Calculations on AlB3SbAs3 (Pm) with GGA-PBEsol yield an incompressibility of 106 GPa.
Calculations on CuAuSn (F-43m) with DFT-LDA yield an incompressibility of 119 GPa.
With PET-OMAD-S (machine-learned potential), we obtain for ordered BaS0.2Se0.8 (Immm) an incompressibility of 39 GPa.
Calculations on La2NbVO8 (I-4m2) with PET-OMat-S (machine-learned potential) yield an incompressibility of 105 GPa.
Calculations on Mg3Cd2ZnSe6 (P-4m2) with GGA-PBEsol yield an incompressibility of 51 GPa.
With GGA-PBEsol, we obtain for CsRb3HFBr2 (Pm) an incompressibility of 11 GPa.
Calculations on La2FeNiO6 (R-3) with GGA-PBEsol yield an incompressibility of 187 GPa.
With PET-MAD-S 1.6 (machine-learned potential), we obtain for Pb4CdSnS6 (P-3m1) an incompressibility of 59 GPa.
Calculations on PtPdZn (I4mm) with PET-OMat-S (machine-learned potential) yield an incompressibility of 170 GPa.
Calculations on InSn3C3N (Pm) with SevenNet-0 (machine-learned potential) yield an incompressibility of 144 GPa.
With GGA-PBEsol, we obtain for Pb4CdSe2Te3 (R3m) an incompressibility of 51 GPa.
With PET-OMAD-S (machine-learned potential), we obtain for La3Ga (I4/mmm) an incompressibility of 42 GPa.
With GGA-PBEsol, we obtain for LaAuS3 (P21/m) an incompressibility of 48 GPa.
Calculations on CsKS (R-3m) with GGA-PBEsol yield an incompressibility of 17 GPa.
With GGA-PBEsol, we obtain for MoAl2 (Cmmm) an incompressibility of 151 GPa.
With BEEF-vdW, we obtain for Bi3O4Br (P4/mmm) an incompressibility of 59 GPa.